{"compound": "ScAlO3", "space_group": "R3c", "system": "neutral Al vacancy, 40-atom cell", "method": "DFT-r2SCAN", "total spin moment m_s of the cell [Bohr magnetons]": 3, "largest atomic spin magnetic moment [Bohr magnetons]": 0.464}
{"compound": "GaAl2N3", "space_group": "P63mc", "system": "neutral Al vacancy (site 2 of 2), 48-atom cell", "method": "revTPSS", "total spin moment m_s of the cell [Bohr magnetons]": 3, "largest atomic spin magnetic moment [Bohr magnetons]": 0.468}
{"compound": "SnSi3C4", "space_group": "Amm2", "system": "B substituting for C (next to 2 Si and 2 Sn), 1 in 16", "method": "DFT-PBEsol", "remark": "doubtful", "total spin moment m_s of the cell [Bohr magnetons]": 0.219, "largest atomic spin magnetic moment [Bohr magnetons]": 0.039}
{"compound": "GaAs (gallium(III) arsenide)", "space_group": "P3m1", "system": "Fe replacing Ga (Fe_Ga), 1 of 18 replaced", "method": "DFT-PBEsol", "remark": "doubtful: the moment doesn't fit the electron count, so bands are partly filled on this k-mesh", "total spin moment m_s of the cell [Bohr magnetons]": 3.859, "largest atomic spin magnetic moment [Bohr magnetons]": 2.873}
{"compound": "Al1 Ga2 N3", "space_group": "Cm", "system": "C replacing N (C_N) (site 4 of 6), 8.33% C substitution", "method": "DFT-PBE", "remark": "doubtful", "total spin moment m_s of the cell [Bohr magnetons]": 0.125, "largest atomic spin magnetic moment [Bohr magnetons]": 0.062}
{"compound": "ordered AlP₀.₂₅As₀.₅Sb₀.₂₅", "space_group": "P3m1", "system": "neutral vacancy on the As sublattice (V_As) (site 1 of 2), 32-atom supercell", "method": "DFT-PBE", "remark": "doubtful", "total spin moment m_s of the cell [Bohr magnetons]": 0.332, "largest atomic spin magnetic moment [Bohr magnetons]": 0.017}
{"compound": "rhombohedral aluminum trifluoride", "system": "neutral vacancy on the Al sublattice (V_Al), 32-atom supercell", "method": "DFT (LDA)", "total spin moment m_s of the cell [Bohr magnetons]": 3, "largest atomic spin magnetic moment [Bohr magnetons]": 0.320}
{"compound": "Al3 N1 P2", "space_group": "P3m1", "system": "Ge replacing N (Ge_N), 1 of 4 replaced", "method": "DFT-PBE", "total spin moment m_s of the cell [Bohr magnetons]": 0.917, "largest atomic spin magnetic moment [Bohr magnetons]": 0.210}